{"formula": "atomic I adsorbed on Hf/N-terminated HfN(100)", "xc": "rev-vdW-DF2", "remark": "the program warned about an electronic state", "d_min(I–Hf), adsorbate I to surface Hf [Å]": 2.88}
{"formula": "HI adsorbed on hydroxylated monoclinic HfO2(-111), with 2.3 terminal OH and 2.3 bridging OH per nm²", "case": "coverage 0.76 per nm², intact", "xc": "r2SCAN+rVV10", "remark": "at best metastable, as a reacted form is lower in r2SCAN+rVV10", "d_min(I_ads-Hf_surf) [Å]": 3.34, "largest-magnitude change in I-H bond length on adsorption (signed) [Å]": 0.018}